Task: estimate the the learned potential PET-MAD (on structures that it relaxed and DFT didn't) result for Ca3MgN (P21/m) (ion: F, by: interstitial).
Answer: ML-potential diffusion barrier for interstitial fluorine along the most favourable path 0.20 eV